crystal, space group, theory, density of states N(E) averaged over approximately E_F ± 0.2 eV [states/eV per atom]
AuGa, Pnma, RPBE, 0.257